Computed values

BaMoN3 [C2/m] by r2SCAN shifted to the HSE06 gap => refractive index at 589 nm (nearly perpendicular to the bc plane) 3.66, refractive index at 589 nm (along b) 2.46, refractive index at 589 nm (at 4° from c) 3.06
behierite (tantalum orthoborate) by r2SCAN shifted to the HSE06 gap => refractive index at 589 nm (across c) 2.11, refractive index at 589 nm (along c) 2.17